DFT results

When I substituting for Se in Zr3S5Se (P1) (1 in 4) is calculated with SG4 (remark: doubtful: it includes the strain energy of another functional's geometry), the substitution energy is 0.0 eV.
When a Te dopant on a Se site (Te_Se) in S4Se2Zr3 (P-3m1) (1 in every 14 substituted) is calculated with rVV10, the substitution energy is 0.8 eV.
We ran HSE06+D3(BJ) on a Sb dopant on a Cu site (Sb_Cu) in orthorhombic CuGeO3 (Pmma) (1 in every 8 substituted) (remark: not the ground state; doubtful: it includes the strain energy of another functional's geometry) and found that its substitution energy is 1.2 eV.
We ran PBEsol on a Na dopant on a Hf site (Na_Hf) in HfTa4Zr (F-43m) (1 in every 4 substituted) (remark: doubtful) and found that its substitution energy is 2.5 eV.